We ran HSEsol on LiCuIn₂Te₄ in I-4 and found that its calculated minimum direct band gap is 1.59 eV, its calculated band gap in the presence of spin-orbit coupling is 1.32 eV, its crystal density is 5.49 g/cc and its signed distance to the hull of all other phases (positive above) is 5 meV atom⁻¹. When the (130) surface plane of Ca₂HfO₄ in Pbam is calculated with DFT (r2SCAN), the surface energy γ is 1.31 J/m^2.